{"formula": "P3-type NaVS2", "case": "ε = +2% along [11-20], all other strain components zero", "xc": "SevenNet-0 (machine-learned potential)", "remark": "not the ground state", "energy relative to the unstrained structure [meV atom⁻¹]": 1.577, "uniaxial stress σ (positive in tension) [GPa]": 1.385}
{"formula": "ordered Ca0.5Sr0.5PTe1.5Se1.5", "sg": "P1", "xc": "r2SCAN+D3(BJ)", "hole conductivity effective mass (directional harmonic mean) [mₑ]": 0.983}
{"formula": "Sc2SnN", "sg": "P6_3/mmc", "xc": "DFT (PBEsol)", "average volume per atom [Å³/atom]": 16.5}
{"formula": "Ta3MoC4", "sg": "I4/mmm", "xc": "RPA@r2SCAN", "formation energy [eV/atom]": -0.52}